Within GGA-PBEsol, LiGeP (space group R3m) (remark: without LO-TO splitting) is found to have a highest Γ-point phonon frequency of 493 1/cm.
Within r2SCAN+SOC, Ca2Pd2Si (space group Immm) is found to have a formation enthalpy of -0.79 eV/atom.